DFT results

According to MACE-MPA-0 (machine-learned potential), trigonal Ti3Cr3C2N4 [P3m1] has a c44 of 140.3 GPa and a νH of 0.268. According to PET-OMat-S (machine-learned potential), SnSi4C5 [R3m] has a c44 of 130.8 GPa. According to MACE-MPA-0 (machine-learned potential), In2PAs [I-42d] has a c44 of 35.98 GPa. According to PET-OMat-S (machine-learned potential), trigonal FeNiTe2 [P-3m1] has a c44 of 39.28 GPa, a νH of 0.333, a longitudinal sound velocity vl (polycrystalline) of 4.521 km/s, a polycrystalline transverse sound velocity of 2.261 km/s and an elastic Debye temperature θD of 289.3 K.